Simulation summary

Hf7ZrO16 (P1, #1) was studied in crystal optics for second-harmonic generation (r²SCAN's bands, shifted to HSE06's gap), where its shortest phase-matched second-harmonic wavelength equals 436 nm, its optical birefringence at 1064 nm equals 0.048 and its Poynting-vector walk-off ρ (optimal PM direction, λ = 1064 nm) equals 1.0 deg. SrAg2SnS4 (I222, #23) was studied in crystal optics for second-harmonic generation (r²SCAN+rVV10's bands, shifted to HSE06's gap), where its shortest phase-matched second-harmonic wavelength equals 1295 nm and its optical birefringence at 1550 nm equals 0.275. Ag2BeSnS4 (I-42m, #121) was studied in crystal optics for second-harmonic generation (r²SCAN+rVV10's bands, shifted to HSE06's gap), where its shortest phase-matched second-harmonic wavelength equals 1089 nm and its optical birefringence at 1550 nm equals 0.064. PrHfSbO6 (P312, #149) was studied in crystal optics for second-harmonic generation (r²SCAN's bands, shifted to HSE06's gap), where its shortest phase-matched second-harmonic wavelength equals 271 nm, its optical birefringence at 1064 nm equals 0.118 and its Poynting-vector walk-off ρ (optimal PM direction, λ = 1064 nm) equals 3.3 deg.